r²SCAN predicts that SrCu9Al4 [R-3m, No. 166] has a mass density of 6.19 g/cm^3, an energy relative to competing phases of 82 meV per atom, a cohesive energy of 3.83 eV/atom and a N(EF) of 0.27 per eV per atom.

r²SCAN gives SnSeS [Pmn21, No. 31] a V/N of 26.2 Å³/atom.

r²SCAN predicts that Sr4AgTe5 [I4/m, No. 87] has a V/N of 35.6 Å³/atom.

the study of a defect (r²SCAN+rVV10, against HSE06's band edges) gives Na(Ca) in Ca4PBr5 [P21/m, No. 11] a defect formation energy for a midgap Fermi level, minimized over the allowed atomic chemical potentials of -0.61 eV.